Simulation summary

We ran DD-PBE0 on HSE06 geometries on carbon incorporated on the oxygen sublattice neighboring a sodium interstitial in alpha-quartz silica in P3_221 (charge 0, spin 1/2, about C1 symmetry, nucleus: Na with 4 O at 2.07 to 2.34 Å, part of the defect, 4.84 Å from the atom with the most spin) and found that its quadrupole coupling eQVzz/h of ²³Na is -7.17 MHz and its net spin on the atom (in its Voronoi cell) is 0.000 electrons.